Computed values

Task: estimate the PBE result for V_O^{0} (site 3 of 3) in orthorhombic tridymite (silicon(IV) oxide) (C2221, No. 20) (36-atom cell).
Answer: average nearest-neighbor outward relaxation at the defect site -0.305 Å and max. displacement of host atoms 0.698 Å

Task: estimate the PBEsol result for the (110) surface of CrTiHfN3 (I4mm) (8.6 Å film).
Answer: surface formation energy 1.33 J/m2